{"formula": "monoclinic Na2VO3", "sg": "#15", "case": "temperature: 300", "xc": "r2SCAN", "remark": "without scattering by spins", "lattice thermal conductivity along the most conductive direction at 300 K (BTE, r2SCAN) [W/m-K]": 4.41, "isotropic average of the lattice thermal conductivity tensor at 300 K without isotopic disorder (phonon Boltzmann equation, r2SCAN meta-GGA) [W/m-K]": 3.87, "lattice thermal conductivity along the a axis at 300 K from the Boltzmann transport equation with r2SCAN [W/m-K]": 4.36, "κ_L along b at 300 K (r2SCAN, phonon BTE) [W/m-K]": 3.85, "c-axis lattice thermal conductivity at 300 K from the Boltzmann transport equation with r2SCAN [W/m-K]": 3.34}
{"formula": "tetragonal ZnInAlS4", "sg": "#82", "xc": "r2SCAN+rVV10", "lattice thermal conductivity along the most conductive direction at 300 K (BTE, r2SCAN) [W/m-K]": 10.43}
{"formula": "tetragonal ZnBeSe2", "sg": "#122", "xc": "r2SCAN+rVV10", "lattice thermal conductivity along the most conductive direction at 300 K (BTE, r2SCAN) [W/m-K]": 18.70}
{"formula": "cubic GeSi7", "sg": "#215", "xc": "r2SCAN", "lattice thermal conductivity along the most conductive direction at 300 K (BTE, r2SCAN) [W/m-K]": 68.61, "κ_L(isotopically pure)/κ_L(natural) − 1 (r2SCAN, 300 K) [%]": 11.4}
{"formula": "monoclinic Rb2Zn3O4", "sg": "#15", "xc": "r2SCAN", "lattice thermal conductivity along the most conductive direction at 300 K (BTE, r2SCAN) [W/m-K]": 3.12}
{"formula": "tetragonal Cu3Ga3SnSe8", "sg": "#81", "case": "temperature: 300", "xc": "r2SCAN", "lattice thermal conductivity along the most conductive direction at 300 K (BTE, r2SCAN) [W/m-K]": 5.31, "isotropic average of the lattice thermal conductivity tensor at 300 K without isotopic disorder (phonon Boltzmann equation, r2SCAN meta-GGA) [W/m-K]": 5.30, "proportion of heat-carrying phonon scattering due to four-phonon interactions in an r2SCAN BTE calculation at 300 K [%]": 10.3, "phonon mean-free-path at a normalised accumulated thermal conductivity of 0.5 at 300 K (Peierls–Boltzmann equation, r²SCAN) [nm]": 147.8, "lattice thermal conductivity along the a axis at 300 K from the Boltzmann transport equation with r2SCAN [W/m-K]": 5.31, "κ_L along b at 300 K (r2SCAN, phonon BTE) [W/m-K]": 5.31}
{"formula": "LiNbO3-type ZnSnO3", "sg": "R3c", "xc": "r2SCAN", "lattice thermal conductivity along the most conductive direction at 300 K (BTE, r2SCAN) [W/m-K]": 8.73}
{"formula": "rhombohedral Mg4ZnSe5", "sg": "#160", "xc": "r2SCAN", "lattice thermal conductivity along the most conductive direction at 300 K (BTE, r2SCAN) [W/m-K]": 15.53, "κ_L(isotopically pure)/κ_L(natural) − 1 (r2SCAN, 300 K) [%]": 7.09}